Compound & Space group & System & Functional & Mean distance from Nb to its 12 nearest neighbours [Å] & Mean distance from Ta to its 12 nearest neighbours [Å] \\
\hline
Ti6TaNb & P21/m & 2 + 2 superlattice & r2SCAN & 2.928 & 2.919 \\